Simulation summary

Task: estimate the r2SCAN on HSE06 geometries result for Zr on Ga's site in zinc-blende GaP (F-43m) (charge -1, spin 1, about Td symmetry, nucleus: P with 4 Ga at 2.35 to 2.36 Å, 9.74 Å from the atom with the most spin, mean of 12 alike) (remark: the isotropic part lacks core polarization).
Answer: A_iso(³¹P) 2.82 MHz and b(³¹P) (A∥ = a + 2b) 0.15 MHz

Q: What does hybrid DFT (HSE06) give for the V_P–C_P pair in indium phosphide (charge +1, spin 1/2, about Cs symmetry, nucleus: P with 4 In at 2.54 to 2.59 Å, 2.54 Å from the atom with the most spin, mean of 2 alike) (remark: this charge is never the stable one; the isotropic part lacks core polarization)?
A: The A_iso(³¹P) is 24.6 MHz and the b(³¹P) (A∥ = a + 2b) is 8.52 MHz.